Computed values

* monoclinic Cs2Rb2Au2HCl (P2/m): AM05 (remark: doubtful: it includes the strain energy of another functional's geometry) E_form -0.55 eV/atom
* tetragonal Cs2SrCaI2Br4 (I4/mmm), at the lattice parameters of Cs2SrMnI2Br4: HSE06 calculated direct band gap 5.321 eV
* PdNiSi2 (Pmm2): PET-OMat-S (machine-learned potential) volume per atom 13.0 Å³/atom
* monoclinic Be5NbO6 (C2/m): HISS volume per atom 7.9 Å³/atom
* triclinic Ga4Se2Te3S (P1): BEEF-vdW reciprocal of the direction-averaged inverse hole effective mass 0.869 m₀, alloy formation enthalpy from the Imm2 parent compounds Ga2SeTe2 and Ga2SeS2 17.01 meV per atom
* orthorhombic BeCdSe2 (Pmn2_1): HSE06 volume per atom 22.2 Å³/atom
* rhombohedral ordered Cd0.6Hg0.4S (R3m): PBEsol volume per atom 25.0 Å³/atom
* tetragonal SrTiN2 (P4/nmm): PBEsol lowest zone-centre optic mode frequency (negative when imaginary) 112.0 cm-1, orientation-averaged phonon thermal conductivity at 300 K 9.941 W/mK, κ_L (⊥ c, 300 K) 10.37 W/mK, lattice thermal conductivity in the c direction at 300 K 9.076 W/mK, mean phonon thermal conductivity κ_ph at 300 K, excluding phonon-isotope scattering 10.01 W/mK